Simulation summary

* Sn(NMe2)4 adsorbed on bare Ru(0001), coverage 0.99 per nm², intact: rev-vdW-DF2 (remark: partly dissociated, with a bond stretched by over 18%; at best metastable, as a reacted form is lower in r2SCAN+rVV10) shortest bond from adsorbate Sn to surface Ru 2.80 Å